DFT results

| Formula | Symmetry | Case | Theory | Remark | Result | experiment |
|---|---|---|---|---|---|---|
| MgZn3Se2Te2 | Cm | - | PBEsol | - | transverse elastic wave velocity in the polycrystal 2.044 km/s; θ_D from the mean sound velocity 229.6 K | - |
| Cs2NaLiMn2Te4 | C222 | - | PBEsol | not the ground state | hole eff. mass (directional harmonic avg.) 0.445 m_0; G_VRH 11.57 GPa; Young's modulus (Voigt–Reuss–Hill average) 29.05 GPa; maximum phonon frequency at Γ (simulation cell) 342.5 cm⁻¹; largest local spin magnetic moment μ_spin 4.402 μB; mixing energy relative to CsLiMnTe2 and CsNaMnTe2 in the I-4m2 structure -3.677 meV atom⁻¹ | - |
| Pt2Si | I4/mmm | +2.4% biaxial strain in the (100) plane, other dimensions held | PET-OMAD-S (machine-learned potential) | doubtful | elastic strain energy 24.28 meV atom⁻¹; average in-plane stress (tensile positive) 9.914 GPa | - |
| CdAs2 | I4_122 | uniaxial strain ∥ [001]: -1.6% | mBJ | - | theoretical smallest valence-to-conduction band gap at the same k-point 1.504 eV | - |
| YZrBi | I4/mmm | - | HSE06 | - | bulk modulus B 79 GPa | - |
| Mg3Sb2 | P-3m1 | +1% uniaxial strain along [0001] | PBE0 | - | theoretical E_g 1.2 eV | unstrained Mg3Sb2 (α, P-3m1): band gap 0.82 eV (298 K) |
| W3Ta2C5 | P-6m2 | - | r2SCAN+SOC | - | formation energy from the elements -0.2 eV/atom | - |
| Nb3Co2Al3 | P-62m | at the lattice parameters of Nb3Co2In3 | LDA | - | magnetization M 0.0 μB/atom | - |
| BeZnCd4Te6 | Cm | - | PBEsol | - | formation energy from the elements -0.4 eV/atom | - |
| MnBeZn2O4 | I-42m | under uniaxial strain of -2.4% in the [110] direction, other dimensions fixed | HSE06 | - | theoretical E_g 2.2 eV | - |
| Pt3Au5 | R-3m | - | HISS | doubtful | N(E) within ~0.2 eV of E_F 0.303 states/eV per atom | - |
| Sr4La2AlInO2 | I4/mmm | at the lattice parameters of Ca4La2AlInO2 | HISS | - | N(E) within ~0.2 eV of E_F 0.121 states/eV per atom | - |
| Ta2Nb2CN | P-3m1 | - | WC | - | cell volume per atom 14 Å³/atom | - |
| TiNi2In | Fm-3m | - | PET-OMAD-S (machine-learned potential) | - | cell volume per atom 14 Å³/atom | - |
| Au2CaGeSe2Te2 | C2 | - | r2SCAN | doubtful | electron band mass 0.66 m_0 | - |
| GaAl3SbAs3 | R3m | - | M08-HX | - | theoretical smallest valence-to-conduction band gap at the same k-point 3.780 eV | - |